Calculations on Os2B3 (P63/mmc) with r²SCAN (remark: metallic, and in good metals electrons carry most of the heat) yield an electronic heat conductivity λe at 300 K by the Wiedemann–Franz–Lorenz law of 74 W/(m·K), a bulk-to-shear modulus ratio of 1.63, a longitudinal sound velocity of 6.72 km s⁻¹, a transverse sound velocity of 3.90 km s⁻¹, an average sound speed v_avg of 4.33 km s⁻¹, a θ_Debye of 608 K and a minimum phonon thermal conductivity of 1.8 W/(m·K).